First-principles data

## SiCl4 adsorbed on Cl-terminated Si(100)-(2×1) with one Cl per dimer atom, undissociated, 0.85 molecules/nm²
ωB97M-V//r2SCAN+rVV10 results
remark: not checked against measurements
adsorption energy E_ads (negative = exothermic): -0.32 eV

## PH3 adsorbed on amorphous InGaZnO4 with 6.9 OH per nm², coverage 0.86 per nm², intact
HSE06-D3//r2SCAN+rVV10 results
remark: not checked against measurements; one small patch, and a learned potential made the glass; the surface is metastable, as it has a lower form
adsorption energy E_ads (negative = exothermic): -0.52 eV

## benzene adsorbed on α-cristobalite SiO2(101) with 4.9 single silanols per nm², undissociated, 0.61 molecules/nm²
ωB97M-V//r2SCAN+rVV10 results
remark: the same calculation in r2SCAN+rVV10 missed its lab check
adsorption energy E_ads (negative = exothermic): -0.57 eV

## C2H6 adsorbed on amorphous Al2O3 with 7.2 OH per nm², coverage 0.90 per nm², intact
RPBE-D3//r2SCAN+rVV10 results
remark: not checked against measurements; one small patch, and a learned potential made the glass; the surface is metastable, as it has a lower form
adsorption energy E_ads (negative = exothermic): -0.34 eV

## AlCl3 on Si0.5Ge0.5(100)-(2×1):H, one H on every dimer atom, undissociated, 0.82 molecules/nm²
RPBE-D3//r2SCAN+rVV10 results
remark: not checked against measurements; one random arrangement of the alloy; counts from the monomer, though the vapour can be largely dimers
adsorption energy E_ads (negative = exothermic): -0.78 eV

## PCl3 adsorbed on amorphous HfO2 with 6.7 OH per nm², coverage 0.84 per nm², intact
r2SCAN+rVV10 results
remark: not checked against measurements; one small patch, and a learned potential made the glass
adsorption energy E_ads (negative = exothermic): -0.80 eV

## Ru(PF3)5 adsorbed on Ru(0001) precovered with 3.8 N per nm², 1.59 nm² cell
RPBE//rev-vdW-DF2 results
remark: the same calculation in rev-vdW-DF2 missed its lab check on clean surfaces
E_ads (negative if bound): 0.41 eV
adsorption energy relative to that on the clean surface (positive = destabilized): -0.01 eV

## HCl on the clean bixbyite In2O3(111) surface, undissociated, 0.56 molecules/nm²
r2SCAN+rVV10 results
remark: not checked against measurements; at best metastable, as a reacted form is lower in r2SCAN+rVV10
adsorption energy E_ads (negative = exothermic): -0.40 eV

## EtCOOH adsorbed on bare cubic TaN(100), distorted, undissociated, 0.65 molecules/nm²
rev-vdW-DF2 results
remark: the same calculation in r2SCAN+rVV10 missed its lab check; the thin slab distorts; the surface is metastable, as it has a lower form; at best metastable, as a reacted form is lower in r2SCAN+rVV10
adsorption energy E_ads (negative = exothermic): -1.78 eV

## SiMe3(NHSiMe3) adsorbed on bare Mo(110), undissociated, 0.89 molecules/nm²
rev-vdW-DF2 results
remark: the same calculation in r2SCAN+rVV10 missed its lab check
adsorption energy E_ads (negative = exothermic): -0.87 eV

## HfCl4 adsorbed on GaN(10-10) with one NH2 on each top Ga and one H on each top N, undissociated, 1.01 molecules/nm²
r2SCAN+rVV10 results
remark: not checked against measurements
adsorption energy E_ads (negative = exothermic): -2.46 eV

## AlCl3/(2×2)-O/Ir(111) with a quarter monolayer of fcc-site O, undissociated, 0.98 molecules/nm²
r2SCAN+rVV10 results
remark: not checked against measurements; counts from the monomer, though the vapour can be largely dimers
adsorption energy E_ads (negative = exothermic): -2.33 eV

## pyridine adsorbed on β-Si3N4(0001) with 6.0 F and 6.0 NH per nm², undissociated, 0.67 molecules/nm²
r2SCAN+rVV10 results
remark: not checked against measurements
adsorption energy E_ads (negative = exothermic): -0.50 eV

## adsorbed HCl on unpassivated Ge(100) with a p(2×2) buckled-dimer reconstruction, undissociated, 0.78 molecules/nm²
RPA@PBEsol//r2SCAN+rVV10 results
remark: not checked against measurements; at best metastable, as a reacted form is lower in r2SCAN+rVV10
adsorption energy E_ads (negative = exothermic): -0.15 eV

## NH3 adsorbed on graphite(0001), coverage 0.77 per nm², intact
rev-vdW-DF2//r2SCAN+rVV10 results
adsorption energy E_ads (negative = exothermic): -0.13 eV

## SiH3N(C(CH3)(NCH3))(CH3) adsorbed on the Cu(111) surface
optB88-vdW//rev-vdW-DF2 results
remark: the same calculation in rev-vdW-DF2 missed its lab check; some starts fell apart, so it may be short-lived
E_ads (negative if bound): -0.83 eV
formation energy relative to CH4(g), NH3(g), SiH4(g) and H2(g): 3.34 eV

## SiH3Cl on clean NiAl(110), undissociated, 1.08 molecules/nm²
RPBE results
remark: the same calculation in r2SCAN+rVV10 missed its lab check; partly dissociated, with a bond stretched by over 18%; at best metastable, as a reacted form is lower in r2SCAN+rVV10
adsorption energy E_ads (negative = exothermic): -0.40 eV

## CoCp(CO)2 adsorbed on Co/Si-terminated CoSi(100)
r2SCAN+rVV10//rev-vdW-DF2 results
remark: the same calculation in rev-vdW-DF2 missed its lab check; the slab's lower magnetic state isn't used
E_ads (negative if bound): -2.50 eV
formation energy relative to Co(s), CH4(g), H2O(g) and H2(g): 8.72 eV

## atomic H adsorbed on GaAs(100)-(2×2), ending in As-S pairs, adsorbate density 0.78 nm^-2
RPBE-D3//r2SCAN+rVV10 results
remark: not checked against measurements; a bond of the surface opens
adsorption energy E_ads (negative = exothermic): -1.85 eV
adsorption energy per half H2 molecule consumed, free H2 as reference: 0.44 eV

## Mo(CO)6 adsorbed on bare anatase TiO2(101), coverage 0.86 per nm², intact
RPA@PBEsol//r2SCAN+rVV10 results
remark: not checked against measurements
adsorption energy E_ads (negative = exothermic): -0.69 eV

## CH3CH2CH2CH3 adsorbed on Rh(111)
r2SCAN+rVV10//rev-vdW-DF2 results
remark: the same calculation in rev-vdW-DF2 missed its lab check; the slab's lower magnetic state isn't used
E_ads (negative if bound): -0.75 eV
formation energy with CH4(g) and H2(g) as reference states: 1.46 eV